{"compound": "germanium phosphide", "system": "sheet, bilayer, 0° twist, P over deeper-lying P", "method": "DFT-r2SCAN", "electron affinity χ [eV]": 4.5}
{"compound": "SiP", "system": "sheet, two layers, turned 180°, P over Si", "method": "vdW-DF3-opt2", "electron affinity χ [eV]": 4.7}
{"compound": "PbAt2", "system": "sheet, two layers, parallel, At over Pb", "method": "HISS+SOC", "electron affinity χ [eV]": 4.4}